Computed values

| crystal | symmetry | method | result |
|---|---|---|---|
| Y2Cu3As4 | P4/nmm | r2SCAN+rVV10 | density 6.97 g/cm³; energy above competing phases 8 meV/atom; cohesive energy 4.54 eV/atom; states at Fermi level 0.20 per eV per atom |
| BaH6KRu | I-4m2 | DFT-r2SCAN | density 3.57 g/cm³; energy above competing phases 105 meV/atom; cohesive energy 2.95 eV/atom |
| C5FeTi4 | I4/m | DFT-r2SCAN | density 5.19 g/cm³; energy above competing phases 186 meV/atom; cohesive energy 6.75 eV/atom; states at Fermi level 0.26 per eV per atom |
| Cu2Ni3S4 | P-43m | r2SCAN+rVV10 | density 5.17 g/cm³; energy above competing phases 122 meV/atom; cohesive energy 4.21 eV/atom; states at Fermi level 0.82 per eV per atom |
| C3IrZn4 | P1 | DFT-r2SCAN | density 8.02 g/cm³; energy above competing phases 60 meV/atom; cohesive energy 4.58 eV/atom; states at Fermi level 0.21 per eV per atom |
| BaCoInO4 | P21 | r2SCAN+U | density 6.25 g/cm³; energy above competing phases 72 meV/atom |
| Bi2NiO5 | P212121 | r2SCAN+U+rVV10 | density 9.13 g/cm³; energy above competing phases -1 meV/atom |
| Cs2GaO4Tl | I-4 | DFT-r2SCAN | density 6.31 g/cm³; energy above competing phases 17 meV/atom; cohesive energy 3.72 eV/atom |